{"formula": "monoclinic MnCoO3", "sg": "C2/m, #12", "xc": "r2SCAN", "magnetic moment [μB/atom]": 0.00, "measured": "MnCoO3 (ilmenite, R-3): saturation moment per atom = 0.144 μB (extrapolated to 0 K and infinite field)"}